Computed values

PbNdZnTaO<sub>6</sub> [F-43m] by PBE => energy of formation -2.22 eV per atom
InSbOF<sub>5</sub> [C2/m] by PBEsol => energy of formation -2.13 eV per atom